Computed values

Sc₂Ti₂BiSb (No. 107) | r2SCAN | stiffness coefficient c11 108 GPa | stiffness coefficient c12 50.6 GPa | stiffness coefficient c13 63.0 GPa | stiffness coefficient c33 161 GPa | stiffness coefficient c44 43.1 GPa | stiffness coefficient c66 83.2 GPa
Sr₅ZnIn₂ (No. 55) | r2SCAN | D(EF) 0.23 per eV per atom